According to r²SCAN, TaInS2 [No. 194] has an In 5s PDOS at E_F (states/eV/In atom) of 0.20, an In 5p PDOS at E_F (states/eV/In atom) of 0.18, a Ta 5d PDOS at E_F (states/eV/Ta atom) of 0.70 and a S 3p PDOS at E_F (states/eV/S atom) of 0.12.